Calculated properties

Task: estimate the DFT (PBEsol) result for Cs6RbKAg4P4 (Cm).
Answer: mean distance from the Ag site to its 2 nearest neighbours 2.424 Å

Q: What does DFT (PBEsol) give for FrAgCu2S2 (C2/m)?
A: The mean distance from the Ag site to its 2 nearest neighbours is 2.379 Å.